DFT results

uncovered (111) face of platinum, Si atom (in SiH3; bonded to 3 H, and to Pt of the surface) of the adsorbed product of the step SiH4 → SiH3* + H*, at a coverage of 0.94/nm² / r2SCAN ΔSCF on r2SCAN+rVV10 geometries (remark: its lab check passed, but had no case like this; the program warned about the relaxation's electronic state; the product may have lower forms) / binding energy of the Si 2p3/2 photoemission line (zero at the Fermi level, calibrated using one measured line): 98.99 eV
adsorbate-free 4H-SiC(112̄0) surface, surface Si atom (bonded to 3 C, and to In of the adsorbate; level with the adsorbate-free surface's top heavy atom) beside reacted InMe3 (split into CH3In (on C and Si), CH3 (on Si) and CH3 (on C)), at a coverage of 0.93/nm² / PBEsol ΔSCF on r2SCAN+rVV10 geometries (remark: its lab check passed, but had no case like this; other products may be lower) / Si 2p3/2 core ionization energy (relative to the vacuum level of the surface with no adsorbate, calibrated using one experimental peak): 104.96 eV / Si 2p3/2 CLS relative to the substrate component: -0.60 eV
Si₀.₅Ge₀.₅(100)-(2×1):H with one H per dimer atom, Si atom (in SiH3; bonded to 3 H, and to Si of the surface) of the adsorbed product of the step Si-H* + SiH3(NiPr2) → Si-SiH3* + HNiPr2, at a coverage of 0.82/nm² / HSE06 ΔSCF on r2SCAN+rVV10 geometries (remark: its lab check passed, but had no case like this; one random arrangement of the alloy; the product may have lower forms) / Si 2p3/2 core ionization energy (relative to the vacuum level of the surface with no adsorbate, calibrated using one experimental peak): 104.78 eV / Si 2p3/2 CLS relative to the substrate component: 0.78 eV
bare (0001) face of beta-Si₃N₄, surface Si atom (bonded to 3 N, and to N of the adsorbate; 0.2 Å below the adsorbate-free surface's top heavy atom; Si-N 1.73 to 1.76 Å, Si-adsorbate N 1.74 Å) beside intact adsorbed SiH2(NHtBu)2, at a coverage of 0.67/nm² / HSE06 ΔSCF on r2SCAN+rVV10 geometries (remark: its lab check passed, but had no case like this; the surface is metastable, as it has a lower form; partly dissociated, with a bond stretched by over 18%; at best metastable, as a reacted form is lower) / Si 2p3/2 core ionization energy (relative to the vacuum level of the surface with no adsorbate, calibrated using one experimental peak): 107.36 eV / Si 2p3/2 CLS relative to the substrate component: 0.55 eV
bare AlN(10-10), Si atom (in C6H16NSi; bonded to 2 H and N, and to N of the surface) of reacted SiH3(NiPr2) (split into C6H16NSi (on Al and N) and H (on Al)), coverage 1.08 per nm² / r2SCAN ΔSCF on r2SCAN+rVV10 geometries (remark: its lab check passed, but had no case like this; other products may be lower) / Si 2p3/2 core ionization energy (relative to the vacuum level of the surface with no adsorbate, calibrated using one experimental peak): 106.47 eV
Si(100)-(2×1), with one Cl on each dimer atom, surface Si atom (bonded to 3 Si, and to C of the adsorbate; 1.9 Å below the adsorbate-free surface's top heavy atom) beside reacted C2H2 (turned into C2H2Cl (with Cl from the slab, on Si)), coverage 0.85 per nm² / r2SCAN ΔSCF on r2SCAN+rVV10 geometries (remark: other products may be lower) / Si 2p3/2 core ionization energy (relative to the vacuum level of the surface with no adsorbate, calibrated using one experimental peak): 105.12 eV / Si 2p3/2 CLS relative to the substrate component: 0.20 eV / initial-state part of BE(Si 2p3/2) − BE(substrate Si 2p3/2): -0.03 eV / final-state term of ΔE_B(Si 2p3/2) relative to the substrate peak: 0.23 eV
uncovered (110) face of tantalum, Si atom (in SiH2; bonded to 2 H, and to 3 Ta of the surface) of the adsorbed product of the step SiH2Cl* → SiH2* + Cl* (earlier: SiH2Cl2 dissociates at its bond to Cl), at a coverage of 0.81/nm² / RPBE ΔSCF on r2SCAN+rVV10 geometries (remark: its lab check passed, but had no case like this; the product may have lower forms) / binding energy of the Si 2p3/2 photoemission line (zero at the Fermi level, calibrated using one measured line): 98.93 eV
clean (1̄11) face of HfO₂ in the monoclinic phase, Si atom (bonded to 3 H and Si, and to O of the surface) of intact adsorbed Si2H6, at a coverage of 0.76/nm² / HSE06 ΔSCF on r2SCAN+rVV10 geometries (remark: its lab check passed, but had no case like this; at best metastable, as a reacted form is lower) / Si 2p3/2 core ionization energy (relative to the vacuum level of the surface with no adsorbate, calibrated using one experimental peak): 105.91 eV
bare Mo(110), Si atom (bonded to 2 H and 2 N, and to 2 Mo of the surface) of intact adsorbed SiH2(NMe2)2, coverage 0.89 per nm² / r2SCAN ΔSCF on r2SCAN+rVV10 geometries (remark: its lab check passed, but had no case like this) / binding energy of the Si 2p3/2 photoemission line (zero at the Fermi level, calibrated using one measured line): 100.56 eV
hydroxylated α-Al₂O₃(0001) (5.1 terminal OH/nm², 5.1 bridging OH/nm²), Si atom (in C3H9Si; bonded to 3 C, and to O of the surface) of reacted SiMe3Cl (split into C3H9Si (on O) and Cl (on Al)), at a coverage of 0.73/nm² / HSE06 ΔSCF on r2SCAN+rVV10 geometries (remark: its lab check passed, but had no case like this; other products may be lower) / Si 2p3/2 core ionization energy (relative to the vacuum level of the surface with no adsorbate, calibrated using one experimental peak): 107.49 eV
amorphous SiO₂ bearing 4.1 fluorine atoms per square nanometer, surface Si atom (bonded to 4 O, and to N of the adsorbate; 1.2 Å below the adsorbate-free surface's top heavy atom) beside intact adsorbed HfCp(NMe2)3, at a coverage of 0.69/nm² / r2SCAN ΔSCF on r2SCAN+rVV10 geometries (remark: its lab check passed, but had no case like this; one small patch, and a learned potential made the glass; the surface is metastable, as it has a lower form) / Si 2p3/2 core ionization energy (relative to the vacuum level of the surface with no adsorbate, calibrated using one experimental peak): 109.00 eV / Si 2p3/2 CLS relative to the substrate component: -0.51 eV / initial-state part of BE(Si 2p3/2) − BE(substrate Si 2p3/2): -0.01 eV / final-state term of ΔE_B(Si 2p3/2) relative to the substrate peak: -0.50 eV
clean GaAs(110), Si atom (bonded to 4 O) of intact adsorbed Si(OEt)4, at a coverage of 0.74/nm² / HSE06 ΔSCF on r2SCAN+rVV10 geometries (remark: its lab check passed, but had no case like this) / Si 2p3/2 core ionization energy (relative to the vacuum level of the surface with no adsorbate, calibrated using one experimental peak): 108.36 eV
NiSi(010) (clean surface, Pnma indexing, b = shortest axis), surface Si atom (bonded to 4 Ni and Si, and to O of the adsorbate; level with the adsorbate-free surface's top heavy atom) beside intact adsorbed tBuOH, at a coverage of 0.89/nm² / r2SCAN ΔSCF on r2SCAN+rVV10 geometries (remark: its lab check passed, but had no case like this; the thin slab distorts; the surface is metastable, as it has a lower form) / binding energy of the Si 2p3/2 photoemission line (zero at the Fermi level, calibrated using one measured line): 100.05 eV / Si 2p3/2 CLS relative to the substrate component: 0.49 eV / initial-state part of BE(Si 2p3/2) − BE(substrate Si 2p3/2): 0.37 eV / final-state term of ΔE_B(Si 2p3/2) relative to the substrate peak: 0.12 eV
bare anatase TiO2(101), Si atom (in SiH2; bonded to 2 H, and to 2 O of the surface) of the adsorbed product of the step SiH3* → SiH2* + H* (earlier: SiH3(NiPr2) dissociates at its bond to NiPr2), coverage 0.86 per nm² / PBEsol ΔSCF on r2SCAN+rVV10 geometries (remark: its lab check passed, but had no case like this; the product may have lower forms) / Si 2p3/2 core ionization energy (relative to the vacuum level of the surface with no adsorbate, calibrated using one experimental peak): 106.83 eV
clean Cu₂O(111), Si atom (in SiH3; bonded to 3 H, and to 3 Cu of the surface) of reacted Si2H6 (split into SiH3 (on Cu and O) and SiH3 (on Cu)), at a coverage of 0.81/nm² / r2SCAN ΔSCF on r2SCAN+rVV10 geometries (remark: its lab check passed, but had no case like this; another termination may be more stable; the surface is metastable, as it has a lower form; includes a rearrangement of the slab; other products may be lower) / Si 2p3/2 core ionization energy (relative to the vacuum level of the surface with no adsorbate, calibrated using one experimental peak): 105.39 eV
Ge(100)(2×1) with 0.5 ML OH and 0.5 ML H paired on each dimer, with OH confined to one side of the row, Si atom (in SiH4, which has no bond to the surface; bonded to 4 H) of reacted Si2H6 (split into H3OSi (with OH from the slab, on Ge) and H4Si (with no bond to the surface)), at a coverage of 0.78/nm² / PBEsol ΔSCF on r2SCAN+rVV10 geometries (remark: its lab check passed, but had no case like this; other products may be lower) / Si 2p3/2 core ionization energy (relative to the vacuum level of the surface with no adsorbate, calibrated using one experimental peak): 105.32 eV
bare, unpassivated (001) surface of the C54 polymorph of TiSi₂, surface Si atom (bonded to 4 Ti and Si, and to Ta of the adsorbate; 0.1 Å above the adsorbate-free surface's top heavy atom) beside intact adsorbed Ta(NtBu)(NEt2)3, at a coverage of 0.64/nm² / r2SCAN ΔSCF on r2SCAN+rVV10 geometries (remark: its lab check passed, but had no case like this; the thin slab distorts; the surface is metastable, as it has a lower form; partly dissociated, with a bond stretched by over 18%; at best metastable, as a reacted form is lower; a bond of the surface opens) / binding energy of the Si 2p3/2 photoemission line (zero at the Fermi level, calibrated using one measured line): 98.59 eV / Si 2p3/2 CLS relative to the substrate component: -0.39 eV / initial-state part of BE(Si 2p3/2) − BE(substrate Si 2p3/2): -0.29 eV / final-state term of ΔE_B(Si 2p3/2) relative to the substrate peak: -0.10 eV
amorphous Si2N2O with 1.7 NH2, 3.4 OH and 3.4 NH per nm², surface Si atom (bonded to O and N, and to 2 O of the adsorbate; 1.6 Å below the adsorbate-free surface's top heavy atom) beside reacted RuO4 (turned into H2NO4Ru (with NH2 from the slab, on Si)), coverage 0.85 per nm² / r2SCAN ΔSCF on r2SCAN+rVV10 geometries (remark: its lab check passed, but had no case like this; one small patch, and a learned potential made the glass; the surface is metastable, as it has a lower form; other products may be lower; less sure, as electrons probably drifted into a level that the hole pulls down) / Si 2p3/2 core ionization energy (relative to the vacuum level of the surface with no adsorbate, calibrated using one experimental peak): 106.99 eV / Si 2p3/2 CLS relative to the substrate component: 0.33 eV / final-state term of ΔE_B(Si 2p3/2) relative to the substrate peak: 0.07 eV
bare Rh(111), Si atom (bonded to 2 C and 2 Cl) of intact adsorbed SiMe2Cl2, coverage 1.01 per nm² / r2SCAN ΔSCF on r2SCAN+rVV10 geometries (remark: its lab check passed, but had no case like this; at best metastable, as a reacted form is lower) / binding energy of the Si 2p3/2 photoemission line (zero at the Fermi level, calibrated using one measured line): 102.28 eV
hydroxylated (111)-oriented slab of bixbyite Y₂O₃ with 3.1 bridged OH groups per nm², Si atom (in SiH3; bonded to 3 H, and to O of the surface) of the adsorbed product of the step O-H* + SiH3(NiPr2) → O-SiH3* + HNiPr2, at a coverage of 0.52/nm² / HSE06 ΔSCF on r2SCAN+rVV10 geometries (remark: its lab check passed, but had no case like this; the product may have lower forms) / Si 2p3/2 core ionization energy (relative to the vacuum level of the surface with no adsorbate, calibrated using one experimental peak): 105.63 eV
bare (010) face of beta-Ga₂O₃, Si atom (in Cl2HSi; bonded to H and 2 Cl, and to O of the surface) of reacted SiHCl3 (split into Cl2HSi (on Ga and O) and Cl (on Ga)), at a coverage of 0.73/nm² / PBEsol ΔSCF on r2SCAN+rVV10 geometries (remark: its lab check passed, but had no case like this; the surface is metastable, as it has a lower form; other products may be lower) / Si 2p3/2 core ionization energy (relative to the vacuum level of the surface with no adsorbate, calibrated using one experimental peak): 108.90 eV
uncovered (111) face of copper, Si atom (in BrH2Si; bonded to 2 H and Br, and to 3 Cu of the surface) of reacted SiH2Br2 (split into BrH2Si (on Cu) and Br (on Cu)), at a coverage of 1.14/nm² / r2SCAN ΔSCF on r2SCAN+rVV10 geometries (remark: its lab check passed, but had no case like this; other products may be lower) / binding energy of the Si 2p3/2 photoemission line (zero at the Fermi level, calibrated using one measured line): 100.25 eV
monoclinic ZrO₂(1̄11) hydroxylated to 4.5 bridged OH groups/nm², Si atom (bonded to 3 H and N; one of 2 alike) of intact adsorbed trisilylamine, at a coverage of 0.75/nm² / r2SCAN ΔSCF on r2SCAN+rVV10 geometries (remark: its lab check passed, but had no case like this) / Si 2p3/2 core ionization energy (relative to the vacuum level of the surface with no adsorbate, calibrated using one experimental peak): 105.52 eV
Ru(0001) with 1 ML of H in fcc sites, Si atom (bonded to H and N, and to 3 Ru of the surface) of intact adsorbed SiH3(NMe2), at a coverage of 0.99/nm² / PBEsol ΔSCF on r2SCAN+rVV10 geometries (remark: its lab check passed, but had no case like this) / binding energy of the Si 2p3/2 photoemission line (zero at the Fermi level, calibrated using one measured line): 100.46 eV